Simulation summary

When Zn₅S₂SeTe₂ (space group Cm) ((001) in-plane biaxial strain of +2%) is calculated with HSE, the unit cell dimension a is 13.82 Å, the lattice parameter b is 4.165 Å, the lattice constant c is 9.955 Å, the ρ is 4.926 g cm⁻³, the ⟨d_NN⟩ is 2.442 Å and the shortest Zn–neighbor distance in the first coordination shell is 2.360 Å.
We ran PBE0 on Sc2AlN3 (space group I4/mmm) (-1% biaxial strain in the (001) plane) and found that its calculated minimum direct energy gap is 2.172 eV.
We ran AM05 on PbGe₂ (space group P3̄m1) and found that its V/N is 29.0 A^3/atom.
When CuSr (space group R3̄m) is calculated with vdW-DF2, the density of states within about 0.2 eV of the Fermi energy is 0.496 states/eV per atom.
We ran PBE0 on TlYGeI₆ (space group P312) and found that its calculated band gap is 4.08 eV.
When CuLiNaPS₄ (space group I4̄) ((001) in-plane biaxial strain of -1.6%) is calculated with r2SCAN+D3(BJ), the strain energy is 1.281 meV per atom and the average in-plane stress (σ_xx + σ_yy)/2 (tensile > 0) is -0.677 GPa.
We ran GGA-PBEsol on ZnY3N (space group Pm-3m) (on the lattice of MgY3N) and found that its calculated band gap is 0.00 eV.
When HgMn₃Te₄ (space group P1) (-1.5% strain applied along the [010] axis) is calculated with r2SCAN+rVV10, the maximum local spin moment is 4.493 Bohr magnetons.
We ran DFT-LDA on InPdTi₆ (space group Pm3̄) and found that its density of states within about 0.2 eV of the Fermi energy is 1.319 states/eV per atom.
We ran r²SCAN on CaSn2O5 (space group C2/c) and found that its ΔE_f is -2.13 eV/atom.
When 2H-tungsten diselenide (space group P6₃/mmc) is calculated with rVV10, the lowest ω_opt(Γ) (< 0 if imaginary) is 20.92 cm⁻¹.
We ran GGA-PBEsol on A15 V3Au (space group Pm-3n) (+1.6% biaxial strain in the (110) plane) and found that its density of states within about 0.2 eV of the Fermi energy is 1.747 states/eV per atom, its strain energy is 6.119 meV per atom and its average in-plane stress (σ_xx + σ_yy)/2 (tensile > 0) is 4.551 GPa.
We ran r2SCAN+rVV10 on ordered WSe₁.₂₅Te₀.₇₅ (space group P3m1) (+3% strain along [11̄00], no Poisson relaxation) and found that its ⟨d_NN⟩ is 2.602 Å, its shortest W–neighbor distance in the first coordination shell is 2.545 Å and its longest W bond length in the first coordination shell is 2.726 Å.
We ran GGA-PBEsol on NbHfLuO₆ (space group P3̄1c) and found that its V/N is 12.7 A^3/atom.
We ran GGA-PBEsol on InCoBa₂ (space group R3m) (remark: without LO-TO splitting) and found that its highest optical phonon frequency at Γ is 184 cm⁻¹.
When CaMnF6 (space group R-3m) is calculated with GGA-PBEsol, the V/N is 11.5 A^3/atom.